trigonal Al₅RhPt₂ [P3m1] was studied in r²SCAN-L, where its DOS within ~0.2 eV of E_F equals 0.425 states/eV per atom.
tetragonal MnFeNi₄Ga₂ [P4/mmm] (+2% strain applied along the [001] axis) was studied in HSE06 (remark: doubtful: it relaxed to a cell whose proportions differ from the given one's by over 8%), where its DOS within ~0.2 eV of E_F equals 0.212 states/eV per atom, its spin polarisation of the electronic states near the Fermi level equals 11.61 %, its largest atomic spin magnetic moment equals 4.103 Bohr magnetons, its ΔE vs. the undeformed cell equals 1.620 meV per atom and its uniaxial normal stress (compression negative) equals 1.886 GPa.
orthorhombic BaIr₂Ga₅ [Immm] ([001], [100] shear strain component = +1.5%) was studied in vdW-DF-C09, where its DOS within ~0.2 eV of E_F equals 0.417 states/eV per atom.
hexagonal ScFe₅ [P6/mmm] ([1-100], [11-20] shear strain component = +4.5%) was studied in r²SCAN, where its DOS within ~0.2 eV of E_F equals 0.760 states/eV per atom, its spin polarisation of the electronic states near the Fermi level equals -61.93 %, its largest atomic spin magnetic moment equals 2.711 Bohr magnetons, its ΔE vs. the undeformed cell equals 4.940 meV per atom and its stress in shear equals 2.622 GPa.
BaLaC [P4/nmm] (on the lattice of BaLaO) was studied in MS-B86bl, where its DOS within ~0.2 eV of E_F equals 1.032 states/eV per atom.
PbSnZn2S4 [R3m] was studied in mBEEF, where its DOS within ~0.2 eV of E_F equals 0.038 states/eV per atom.
cubic Ge₇C [P-43m] was studied in r²SCAN, where its DOS within ~0.2 eV of E_F equals 0.069 states/eV per atom.
monoclinic Ba₂Zn₂In [C2/c] was studied in r²SCAN+SOC, where its DOS within ~0.2 eV of E_F equals 0.675 states/eV per atom.